Formula; System; Method; Remark; ¹⁷O quadrupole coupling C_Q (eQV_zz/h) [MHz]
InGaZnO4 quenched into the amorphous state at 270 K ps⁻¹; "O atom (bonded to 2 In, 1 Ga and 1 Zn; 2.46 Å from the defect) at an O vacancy (charge +2; the missing O was bonded to 2 In and 2 Zn; nearest metals In at 2.4 Å, Zn at 2.4 Å, In at 2.4 Å, Zn at 2.5 Å and Zn at 3.2 Å)"; LAK on r2SCAN geometries; "such values missed their lab check; a learned potential made the glass; the sign means little, as η is near 1"; -1.38